DFT results

hybrid DFT (HSE06) predicts that Hf2ZrN4 [Cmcm] has a net magnetic moment of 0.0 μB per atom.

DFT (r2SCAN) gives P2Se6TlY [P21] a net magnetic moment of 0.0 μB per atom.

DFT (r2SCAN) predicts that Bi4O7 [P-1] has a net magnetic moment of 0.0 μB per atom.

hybrid DFT (HSE06) gives PbGa2I6 [R3] a net magnetic moment of 0.0 μB per atom.

DFT (r2SCAN) gives Mn3Co3Ga2 [Pmmm] (remark: the magnetic order is undecided) a net magnetic moment of 1.9 μB per atom.

DFT (r2SCAN) gives In3Nb12Ta [Pmmm] a net magnetic moment of 0.0 μB per atom.

hybrid DFT (HSE06) gives Ba8Bi4H2O [I4/mmm] a net magnetic moment of 0.0 μB per atom.

r2SCANh gives As4CdGa4S [R3m] a net magnetic moment of 0.0 μB per atom.

DFT (r2SCAN) gives Ge2Sc2Tc [C2/m] a net magnetic moment of 0.0 μB per atom.

r2SCAN+rVV10 gives ZnN4H8Cl2 [C2/m] a net magnetic moment of 0.0 μB per atom.

DFT (r2SCAN) gives Li2O3Zr [C2/m] a net magnetic moment of 0.0 μB per atom.

DFT (r2SCAN) gives CaLaMgTaO6 [Pc] a net magnetic moment of 0.0 μB per atom.